[PBEsol on HSE06 geometries] antiferrodistortive STO, oxygen–strontium divacancy (VO–VSr), charge +1, spin 1/2, on the O site with 4 Sr and 2 Ti at a mean 2.49 Å, about C1 symmetry, nucleus: Sr with 12 O at 2.64 to 2.96 Å, 2.94 Å from the atom with the most spin (remark: this charge is never the stable one; some of the distortion may be the host's own): electric quadrupole coupling constant of strontium-87 = -17.5 MHz, local spin population from Voronoi analysis = -0.002 electrons